DFT results

formula; space group; method; net magnetic moment μ [μB per atom]
MgCu2-type YNi₂; -; DFT (r2SCAN); 0.00
Cu₂Ga₂Se₃S; No. 5; r2SCAN+rVV10; 0.00
ZnSiO₃; No. 67; hybrid DFT (HSE06); 0.00
Fe6CoAl; P4/mmm; DFT (r2SCAN); 2.18